DFT results

Within r²SCAN+D3(BJ)-ATM, 2H-tantalum(IV) sulfide is found to have a mean density of states in a window of roughly ±0.2 eV centred on E$_{F}$ of 0.729 states/eV per atom.

The (101) surface plane of L10 PdPt (9.0 Å film) was studied in DFT-PBEsol (remark: doubtful), where its mean density of states in a window of roughly ±0.2 eV centred on E$_{F}$ equals 1.934 states/eV per atom.

A 2D form of HfNbSe$_{4}$ (space group No. 10) (1 layer) was studied in PBE+D3(BJ), where its mean density of states in a window of roughly ±0.2 eV centred on E$_{F}$ equals 0.435 states/eV per atom.

Within DFT-r2SCAN, the (100) surface plane of TaW (space group No. 65) (8.0 Å film) is found to have a mean density of states in a window of roughly ±0.2 eV centred on E$_{F}$ of 0.991 states/eV per atom.

Within DFT-PBEsol, the (001) surface plane of CoWP (space group No. 62) (13.4 Å film) is found to have a mean density of states in a window of roughly ±0.2 eV centred on E$_{F}$ of 0.674 states/eV per atom.

Within WC, a (001)-oriented film of CaSi (calcium monosilicide) (about 8 Å thick, with Ba for the outermost Ca) is found to have a mean density of states in a window of roughly ±0.2 eV centred on E$_{F}$ of 0.525 states/eV per atom.

VNbO$_{4}$ (space group No. 119) was studied in DFT-PBE, where its mean density of states in a window of roughly ±0.2 eV centred on E$_{F}$ equals 0.512 states/eV per atom, its spin polarisation of the electronic states near the Fermi level equals 88.84 % and its maximum local spin moment equals 1.711 μ_B.

A (001)-oriented film of Fe$_{2}$Ni$_{3}$ (about 13 Å thick ({110} on the underlying cubic axes), with Pt for the outermost Ni) was studied in DFT-PBE, where its mean density of states in a window of roughly ±0.2 eV centred on E$_{F}$ equals 0.939 states/eV per atom, its spin polarisation of the electronic states near the Fermi level equals -63.95 % and its maximum local spin moment equals 2.844 μ_B.

HfWN$_{2}$ (space group No. 187) was studied in DFT-PBEsol, where its mean density of states in a window of roughly ±0.2 eV centred on E$_{F}$ equals 0.184 states/eV per atom, its average band velocity magnitude at E$_{F}$ equals 2.836 10⁵ m/s, its polycrystalline shear modulus in the Voigt-Reuss-Hill approximation equals 211.0 GPa, its VRH Young's modulus equals 520.8 GPa, its second-order elastic constant C$_{11}$ equals 604.1 GPa and its second-order elastic constant C$_{12}$ equals 195.2 GPa.

Within DFT-PBEsol, a (100)-oriented film of PdNiInSb (about 7 Å thick (on the ordered crystal's own axes), with Ga for the outermost In) is found to have a mean density of states in a window of roughly ±0.2 eV centred on E$_{F}$ of 0.437 states/eV per atom.

Within DFT-PBE, the (10-10) surface of NbMo2 (space group P-3m1) (10.5 Å film) (remark: doubtful: the cells may differ in a second way, such as a distortion that only some of them made, so their differences needn't come from the stated change) is found to have a mean density of states in a window of roughly ±0.2 eV centred on E$_{F}$ of 1.036 states/eV per atom.

NbWS$_{4}$ (space group No. 8) was studied in optB88-vdW, where its mean density of states in a window of roughly ±0.2 eV centred on E$_{F}$ equals 0.465 states/eV per atom.

The (001) surface plane of Ni$_{3}$Sn$_{2}$Sb$_{2}$ (space group No. 12) (15.3 Å film) was studied in DFT-PBEsol, where its mean density of states in a window of roughly ±0.2 eV centred on E$_{F}$ equals 0.509 states/eV per atom.

The (001) surface plane of tetragonal tungsten disilicide (3.9 Å film) was studied in DFT-PBEsol, where its mean density of states in a window of roughly ±0.2 eV centred on E$_{F}$ equals 1.152 states/eV per atom.

The (101) surface of Zr2Rh (space group I4/mcm) (8.4 Å film) was studied in DFT-r2SCAN, where its mean density of states in a window of roughly ±0.2 eV centred on E$_{F}$ equals 1.159 states/eV per atom.

Within DFT-PBEsol, the (001) surface plane of AuSb$_{2}$ (gold diantimonide) (space group No. 205) (13.6 Å film) is found to have a mean density of states in a window of roughly ±0.2 eV centred on E$_{F}$ of 0.397 states/eV per atom.